Simulation summary

We ran PW91 on cubic ordered PbTe0.75Se0.25 (Pm-3m, no. 221) (remark: doubtful: the cell and its end members may not have kept one structure) and found that its enthalpy of mixing ΔH_mix from the Fm-3m end members PbSe and PbTe is 21.67 meV atom⁻¹.
We ran PBE on tetragonal ordered PbTe0.5Se0.5 (P4/mmm, no. 123) and found that its enthalpy of mixing ΔH_mix from the Fm-3m end members PbSe and PbTe is 32.49 meV atom⁻¹.
We ran revPBE on cubic ordered PbTe0.25Se0.75 (Pm-3m, no. 221) (remark: doubtful: it includes the strain energy of another functional's geometry) and found that its enthalpy of mixing ΔH_mix from the Fm-3m end members PbSe and PbTe is 27.95 meV atom⁻¹.